r2SCAN (VASP) predicts that substitutional Bi on the P site at the (111) intrinsic stacking fault in AlP (F-43m) (charge 0) (remark: not checked against measurements) has an E_seg at the site nearest the fault plane, negative for binding of -0.032 eV.

r2SCAN (VASP) gives Ge on Si's site at the intrinsic stacking fault on (111) in Si (Fd-3m) (charge 0) (remark: not checked against measurements) an E_seg at the site nearest the fault plane, negative for binding of -0.010 eV and an E_seg at the most stable site near the fault, negative for binding of -0.012 eV.

r2SCAN (VASP) predicts that Mg solute atom at an Sc lattice site, coherent TB on (111), in Al3Sc (Pm-3m) (a mirror twin) (remark: not checked against measurements) has an E_seg at the site nearest the fault plane, negative for binding of -0.129 eV and a change in the fault energy per 1% of sites (of the Sc sites, estimated for a dilute random solution) of -1.9 mJ/m².

RPBE on r2SCAN geometries gives interstitial O at the intrinsic stacking fault on (111) in Pt (Fm-3m) (remark: not checked against measurements) a segregation energy at the lowest-energy site in the fault (negative = bound) of -0.242 eV.

RPBE on r2SCAN geometries gives Li solute atom at an Ta lattice site, coherent TB on (112), in Ta (Im-3m) (after sliding sideways from the ideal structure) (remark: not checked against measurements; the reference site may not be converged) an E_seg at the site nearest the fault plane, negative for binding of -0.066 eV and an E_seg at the most stable site near the fault, negative for binding of -0.166 eV.

PBEsol on r2SCAN geometries gives substitutional P on the As site at the (111) intrinsic stacking fault in AlAs (F-43m) (charge 0) (remark: not checked against measurements) an E_seg at the site nearest the fault plane, negative for binding of 0.004 eV and an E_seg at the most stable site near the fault, negative for binding of 0.001 eV.

PBEsol on r2SCAN geometries predicts that In_Ga at the (0001) extrinsic stacking fault in GaN (P6_3mc) (charge 0) (remark: not checked against measurements) has an E_seg at the site nearest the fault plane, negative for binding of 0.008 eV and an E_seg at the most stable site near the fault, negative for binding of 0.000 eV.

RPBE on r2SCAN geometries gives V solute atom at an Ag lattice site, coherent TB on (111), in Ag (Fm-3m) (remark: not checked against measurements) an E_seg at the site nearest the fault plane, negative for binding of 0.013 eV and an E_seg at the most stable site near the fault, negative for binding of 0.006 eV.

DFT-r2SCAN predicts that Mn solute atom at an Cu lattice site, coherent TB on (111), in Cu (Fm-3m) (remark: not checked against measurements) has an E_seg at the site nearest the fault plane, negative for binding of -0.001 eV and an E_seg at the most stable site near the fault, negative for binding of -0.008 eV.

PBEsol on r2SCAN geometries gives Be_Au at the unstable stacking fault along the 1/6[11-2] slip path on (111) in Au (Fm-3m) (remark: not checked against measurements; a lower structure may be missing) an E_seg at the site nearest the fault plane, negative for binding of 0.020 eV.

PBEsol on r2SCAN geometries gives substitutional Mg on the Zn site at the (11-20) prismatic stacking fault in OZn (P6_3mc) (with a shift of 1/2[1-101], charge 0) (remark: not checked against measurements) an E_seg at the site nearest the fault plane, negative for binding of 0.032 eV and an E_seg at the most stable site near the fault, negative for binding of -0.012 eV.

r2SCAN (VASP) gives Ga on Ge's site at the I3 (T2) stacking fault on (0001) in Ge (P63/mmc) (charge -1) (remark: not checked against measurements) an E_seg at the site nearest the fault plane, negative for binding of -0.008 eV and an E_seg at the most stable site near the fault, negative for binding of -0.010 eV.

DFT-r2SCAN predicts that B substituting for C at the (110) antiphase boundary in CSi (F-43m) (after sliding sideways from the ideal structure, charge -1) (remark: not checked against measurements; the reference site may not be converged) has an E_seg at the site nearest the fault plane, negative for binding of -1.122 eV.

HSE06 on r2SCAN geometries (VASP) predicts that Mg substituting for Ga at the (110) antiphase boundary in GaP (F-43m) (after sliding sideways from the ideal structure, charge -1) (remark: not checked against measurements; the reference site may not be converged) has an E_seg at the site nearest the fault plane, negative for binding of 0.629 eV and an E_seg at the most stable site near the fault, negative for binding of -0.147 eV.

DFT-r2SCAN gives As on N's site at the prismatic stacking fault on (11-20) in AlN (P63mc) (with a shift of 1/2[1-101], charge 0) (remark: not checked against measurements) an E_seg at the site nearest the fault plane, negative for binding of -0.778 eV.

PBEsol on r2SCAN geometries gives Li on Nb's site at the top of the slip by 1/2[1-11] on (110) in Nb (Im-3m) (remark: not checked against measurements) an E_seg at the site nearest the fault plane, negative for binding of -0.163 eV.

PBEsol on rescaled r2SCAN geometries (VASP) predicts that Zn solute atom at an Ga lattice site, coherent TB on (111), in AsGa (F-43m) (a rotation twin, charge -1) (remark: not checked against measurements; uncertain by about 0.005 eV from the potential step across the fault) has a dopant segregation energy at the site closest to the fault plane, taken from the side of the polar fault with the lower dopant energy, negative values meaning segregation is favored of 0.008 eV and a dopant segregation energy at the most favorable site near the fault, taken from the side of the polar fault with the lower dopant energy, negative values meaning segregation is favored of 0.000 eV.

RPBE on r2SCAN geometries predicts that F on Si's site at the stacking fault on (001) in TiSi2 (Fddd) (with a shift of 1/4[110], axes b < a < c) (remark: not checked against measurements; a lower structure may be missing) has an E_seg at the site nearest the fault plane, negative for binding of -0.238 eV.

PBEsol on r2SCAN geometries gives substitutional Re on the Rh site at the (111) intrinsic stacking fault in Rh (Fm-3m) (remark: not checked against measurements) an E_seg at the site nearest the fault plane, negative for binding of -0.123 eV.

PBEsol on r2SCAN geometries gives Se solute atom at an Mo lattice site, coherent TB on (112), in Mo (Im-3m) (remark: not checked against measurements) an E_seg at the site nearest the fault plane, negative for binding of -0.221 eV and an E_seg at the most stable site near the fault, negative for binding of -0.427 eV.

DFT-r2SCAN gives the Te vacancy at the coherent twin boundary on (111) in ZnTe (F-43m) (a rotation twin, charge 0) (remark: not checked against measurements) an E_seg at the site nearest the fault plane, negative for binding of -0.003 eV and an E_seg at the most stable site near the fault, negative for binding of -0.004 eV.

PBEsol on r2SCAN geometries predicts that Y substituting for In at the I1 intrinsic stacking fault on (0001) in InN (P6_3mc) (charge 0) (remark: not checked against measurements) has an E_seg at the site nearest the fault plane, negative for binding of 0.010 eV and an E_seg at the most stable site near the fault, negative for binding of 0.002 eV.

PBEsol on rescaled r2SCAN geometries (VASP) gives substitutional Tl on the In site at the (111) intrinsic stacking fault in AsIn (F-43m) (charge 0) (remark: not checked against measurements) an E_seg at the site nearest the fault plane, negative for binding of 0.011 eV and an E_seg at the most stable site near the fault, negative for binding of 0.001 eV.

r2SCAN+rVV10 on rescaled rev-vdW-DF2 geometries predicts that a single C_Al defect in the first atomic layer of NiAl(110) (Al/Ni termination) (C relaxes off the site) (remark: the same calculation in rev-vdW-DF2 missed its lab check on pure metals; reference state: metastable, as a structure with a displaced host atom lies lower) has a seg. energy (ref. like site at depth 4.2 Å, negative favors this site) of -0.83 eV.